Computed values

According to PBEsol+D3(BJ), the SnGe2 (100) surface (space group C2/m) (6.3 Å film, hydrogen-capped) has a conduction band minimum below the vacuum level of 3.65 eV.

According to DFT (r2SCAN), the Ga2AlAs3 (10-10) surface (space group P31m) (18.0 Å film) has a conduction band minimum below the vacuum level of 3.81 eV.

According to hybrid DFT (HSE06), the (110) surface of SrCaSi (space group F-43m) (12.9 Å film) has a conduction band minimum below the vacuum level of 2.67 eV.

At the DFT (r2SCAN) level, the (110) surface of GaAsO4 (space group C2221) (5.0 Å film) shows a conduction band minimum below the vacuum level of 4.46 eV.